gas-phase abstraction from RhCl(PF₃)₂ by atomic hydrogen to form Rh(PF₃)₂ and HCl
functional: ωB97X-D3(BJ)
change in entropy from reactants to products at 298 K and 1 bar: 48.4 J/(mol K)
zero-point energy correction to the reaction enthalpy: 11.0 kJ mol⁻¹

gas-phase protolysis Ir(C2H4)2Cp + CH3OH → Ir(C2H4)2(CH3O) + CpH
functional: ωB97X-D3(BJ)
change in entropy from reactants to products at 298 K and 1 bar: 21.9 J/(mol K)
zero-point energy correction to the reaction enthalpy: -4.8 kJ mol⁻¹

the gas-phase ligand exchange In(CH3)3 + Al(C2H5)3 → In(C2H5)(CH3)2 + Al(C2H5)2(CH3)
functional: ωB97X-D3(BJ)
change in entropy from reactants to products at 298 K and 1 bar: 13.2 J/(mol K)
zero-point energy correction to the reaction enthalpy: 0.3 kJ mol⁻¹

vapor-phase ligand metathesis of MoOCl<sub>3</sub> with Si<sub>2</sub>H<sub>6</sub> giving MoH(O)Cl<sub>2</sub> and SiH<sub>3</sub>SiH<sub>2</sub>Cl
functional: ωB97X-D3(BJ)
change in entropy from reactants to products at 298 K and 1 bar: 14.3 J/(mol K)
zero-point energy correction to the reaction enthalpy: 1.0 kJ mol⁻¹

gas-phase reaction Hf(CH3)2Cp2 + Si(OH)(NH2)3 → Hf(OSi(NH2)3)(CH3)2Cp + CpH, second reactant: a molecular model of a silanol on nitride; surface modeled: silicon nitride
functional: ωB97X-D3(BJ)
change in entropy from reactants to products at 298 K and 1 bar: 20.3 J/(mol K)
zero-point energy correction to the reaction enthalpy: -8.4 kJ mol⁻¹

vapor-phase ligand metathesis of SiH₂I₂ with AlCl₃ giving SiHClI₂ and AlHCl₂
functional: ωB97X-D3(BJ)
change in entropy from reactants to products at 298 K and 1 bar: 11.6 J/(mol K)
zero-point energy correction to the reaction enthalpy: -3.3 kJ mol⁻¹

gas-phase protolysis Ir(EtCp)(chd) + HCOOH → Ir(HCOO)(chd) + EtCpH, EtCpH: 1-ethylcyclopentadiene, chd: 1,3-cyclohexadiene
functional: ωB97X-D3(BJ)
change in entropy from reactants to products at 298 K and 1 bar: 23.0 J/(mol K)
zero-point energy correction to the reaction enthalpy: -3.2 kJ mol⁻¹

gas-phase abstraction Ta((CH3)3CN)(N(CH3)2)3 + H → Ta(CH3C(CH2)(CH3)N)(N(CH3)2)3 + H2
functional: ωB97X-D3(BJ)
change in entropy from reactants to products at 298 K and 1 bar: 36.4 J/(mol K)
zero-point energy correction to the reaction enthalpy: -12.2 kJ mol⁻¹

gas-phase reaction Hf(CH3O)(MeCp)2(CH3) + Si(NH2)4 → Hf(MeCp)2(CH3)(NH2) + Si(NH2)3(OCH3), second reactant: a molecular model of an amino group; surface modeled: silicon nitride
functional: ωB97X-D3(BJ)
change in entropy from reactants to products at 298 K and 1 bar: 24.4 J/(mol K)
zero-point energy correction to the reaction enthalpy: -1.3 kJ mol⁻¹

gas-phase proton-transfer reaction WCl<sub>6</sub> + N<sub>2</sub>H<sub>4</sub> → W(NH<sub>2</sub>NH)Cl<sub>5</sub> + HCl
functional: ωB97X-D3(BJ)
change in entropy from reactants to products at 298 K and 1 bar: -8.4 J/(mol K)
zero-point energy correction to the reaction enthalpy: -7.9 kJ mol⁻¹

NiCl + CH<sub>3</sub>Cl abstraction channel of the gas-phase NiCl<sub>2</sub> + CH<sub>3</sub> reaction
functional: ωB97X-D3(BJ)
change in entropy from reactants to products at 298 K and 1 bar: -3.1 J/(mol K)
zero-point energy correction to the reaction enthalpy: 18.0 kJ mol⁻¹

gas-phase proton-transfer reaction RuF₅ + N₂H₄ → Ru(NH₂NH)F₄ + HF
functional: ωB97X-D3(BJ)
remark: spin-contaminated
change in entropy from reactants to products at 298 K and 1 bar: -16.3 J/(mol K)
zero-point energy correction to the reaction enthalpy: -10.5 kJ mol⁻¹